Simulation summary

According to r2SCAN meta-GGA, CsRb3Mg2V2F12 in P63/mmc (face: (1 0 1)) has a surface energy of the lowest termination of (101) of 0.29 J/m².